| compound | system | functional | remark | conduction band minimum minus the (+1/-1) transition level from the lowest formation energy over sites in each charge state (only the hydride included for -1) [eV] | defect level +1/-1 below E$_C$ (positive = below the CBM), with each charge state at its minimum-energy site [eV] |
|---|---|---|---|---|---|
| H_i in a-InGaZnO$_4$ (quench rate 3 K/ps) | model 1 (168 atoms/cell) | DFT (r2SCAN) | a learned potential made the glass; not checked against measurements; the RPA puts such levels lower in energy | -1.09 | -0.81 |